Computed values

AM05 predicts that CoCr2 [No. 227] has a ΔE_f of 0.3 eV per atom.
r²SCAN+D3(BJ) predicts that Bi3In4S4Sb [No. 1] has a highest phonon frequency at q = 0 for the cell used in the calculation of 283.0 cm-1 and an alloy formation enthalpy from the C2/m parent compounds InSbS and InBiS of -0.334 meV/atom.
DFT (r2SCAN) predicts that Ni3O6Pt [No. 146] ((0001) plane strained biaxially by +1%) has a volume of 10 Å^3/atom.
rigid-ion Morse (force field) predicts that O6Si2Zr [No. 162] has a volume of 10 Å^3/atom.
hybrid DFT (HSE06) predicts that Sr2PtH4 [I4/mmm] has a minimum optical phonon frequency ω_min at the Γ point (imaginary modes negative) of 81.28 cm-1.
DFT (PBEsol) predicts that Ba4GeO4Se4Si [No. 6] has a volume of 23 Å^3/atom.
DFT (r2SCAN) gives Ca3F3P [No. 11] a minimum optical phonon frequency ω_min at the Γ point (imaginary modes negative) of -103.4 cm-1.
DFT (r2SCAN) predicts that CoNb2 [No. 140] has a unit cell dimension a of 6.078 Å, a cell parameter along the c axis of 5.000 Å, a ρ of 8.800 g/cm³ and an avg. NN distance r_NN of 2.569 Å.